DFT (PBE) run on ZrNb₃N₄ (zirconium niobium nitride) in R3̄m, at 6 GPa (remark: doubtful) finished: density of states within about 0.2 eV of the Fermi level = 0.449 states/eV per atom